crystal; space group; system; measured; functional; calculated electronic band gap [eV]
RhSn2; Cmce; +2% [100] uniaxial strain; unstrained RhSn2 (C16, I4/mcm): band gap = 0 eV (a metal, no gap); DFT (PBEsol); 0.00
WSi; P4/nmm; -; -; r2SCAN meta-GGA; 0.00
Si2S3; P-31m; -; -; r2SCAN+rVV10; 0.00
FePtF6; P-31c; ferromagnetic; -; mBEEF; 0.00